Task: estimate the r2SCAN result for Ge2SSnTe3 in #8.
Answer: K_0 24 GPa

Q: What does HSE06 give for Al3BInN5 in #160?
A: The calculated energy band gap is 2.28 eV.

Q: What does TM give for F6LuNi in #148 (with the lattice vectors of LuRhF6)?
A: The calculated energy band gap is 0.00 eV.

Task: estimate the PBEsol result for Nb4GaC2P in P-6m2.
Answer: lowest Γ-point phonon frequency excluding acoustic modes (imaginary reported as negative) 106.8 cm-1, ρ_ab (phonon-limited, 300 K) 17.74 micro-ohm cm, phonon-limited resistivity along the c axis at 300 K 64.50 micro-ohm cm, electron-phonon mass enhancement parameter λ 0.410 and mean free path of electrons at 300 K 6.546 nm